- Sc5CoAg4 (space group P4/mmm), (110) surface, 9.2 Å film: r²SCAN+rVV10 magnetic moment per atom 0.0 Bohr magnetons per atom
- MnFe2Ni (space group P4mm): DFT (PBEsol) (remark: doubtful) DOS near EF (about ±0.2 eV) 1.123 states/eV per atom, Fermi velocity averaged over the Fermi surface 2.795 10⁵ m/s, DOS spin polarization near EF 24.93 %, maximum spin magnetic moment on a single atom 1.983 Bohr magnetons
- PtZnIn, film, in (110) orientation,, roughly 11 angstroms thick: DFT (LDA) E_vac − EF 4.4 eV
- Ti2FeIn (space group P4/mmm): DFT (r2SCAN) E_f -0.1 eV/atom
- Cs2Cu2Cd2SeS3 (space group Cm): r²SCAN+rVV10 average volume per atom 27 Å3/atom
- CsAu2P (space group Cmcm), (010) surface, 14.4 Å film: HSE12s conduction band minimum below the vacuum level 1.8 eV
- Hf2ZrSn2Se10 (space group P-3m1), neutral Se vacancy (VSe) (site 4 of 5), 45-atom simulation cell: r²SCAN+D3(BJ) average outward breathing displacement of the defect's nearest neighbours 0.354 Å, maximum change in position of a host atom 0.374 Å
- SnSi3CGe3 (space group Pmm2), N on the C site (NC), substituted fraction x = 1/4: SOGGA (remark: doubtful: it includes the strain energy of another functional's geometry) substitution energy E_sub -1.9 eV
- Cs4AcY3Te8 (space group C2/m): MACE-MPA-0 (machine-learned potential) polycrystalline shear modulus in the Voigt-Reuss-Hill approximation 14.78 GPa, isotropic Young's modulus in the Voigt–Reuss–Hill (VRH) scheme 37.19 GPa, largest normal-mode wavenumber at the simulation cell's Brillouin-zone center 173.7 cm^-1, mixing enthalpy with respect to P63/mmc CsAcTe2 and P63/mmc CsYTe2 11.31 meV atom⁻¹, polycrystalline Poisson's ratio ν (Hill average) 0.258, longitudinal wave velocity of the polycrystalline aggregate 2.989 km s⁻¹
- (110) TiNbO4 surface (space group I41md), 4.7 Å thick layer: hybrid DFT (HSE06) DOS near EF (about ±0.2 eV) 0.197 states/eV per atom
- MgMnIn4S8 (space group R3m): PBEsol+DMFT long-time d-shell moment in the paramagnet (maximum over sites) 4.484 Bohr magnetons, maximum instantaneous local moment of a d shell 4.529 Bohr magnetons
- IrCo, film, in (010) orientation,, approximately 8 Å in thickness, {0001}-oriented in the parent hexagonal frame, ruthenium in place of the outermost cobalt: DFT (r2SCAN) (remark: doubtful) magnetic moment per atom 0.6 Bohr magnetons per atom
- (100) Cs2TlSb surface (space group Imm2), 11.5 Å thick layer: HLE16 calculated band gap 0.6 eV
- Ti2Ni (space group I4/mcm), neutral Ni-on-Ti antisite, 24-atom cell, Ni-rich: DFT (PBEsol) defect formation enthalpy ΔHf -0.7 eV
- ordered GaP0.75Sb0.25 (space group I-42m), N on the P site (NP) (site 2 of 2), substituted fraction x = 1/12: DFT (r2SCAN) unit-cell parameter a 5.574 Å, unit-cell parameter c 11.01 Å, mean dopant–neighbour distance over the 4 closest atoms 2.040 Å, volume change per atom -3.458 %
- Co6Ga5Ge (space group Cmmm), neutral Ga vacancy (site 1 of 3), 36-atom cell, from the pure elements: DFT (r2SCAN) (remark: doubtful) defect formation enthalpy ΔHf 1.8 eV
- Zr3SiGe2 (space group C2/c): PET-OMAD-S (machine-learned potential) isotropic aggregate VS 3.321 km s⁻¹, ΘD (elastic) 419.3 K
- Ti4VN4 (space group I4/m): DFT (r2SCAN) DOS near EF (about ±0.4 eV) 0.423 states/eV per atom
- Si2CGe (space group Pmc21), neutral Ge vacancy (VGe) (site 2 of 2), supercell size: 32 atoms, reference: pure elements: DFT (r2SCAN) defect formation enthalpy ΔHf 0.8 eV
- K2NaLiTe2 (space group P-4m2): DFT (r2SCAN) (remark: doubtful) hole conductivity effective mass (directional harmonic mean) 0.773 mₑ
- Li2MnTeO6 (space group C2), neutral H interstitial (H(i)), supercell size: 30 atoms, reference: pure elements: MS1 (remark: doubtful: it includes the strain energy of another functional's geometry) defect formation enthalpy ΔHf 0.0 eV
- Bi4SnSiO10 (space group Cm): GW (G0W0@HSE06) median of the energy distribution of optical transitions 8.580 eV
- KTlI2 (space group C2/m): mTASK average electron effective mass 0.72 mₑ
- (110) MgSO4 surface (space group I41/amd), 7.0 Å thick layer: HISS calculated band gap 8.1 eV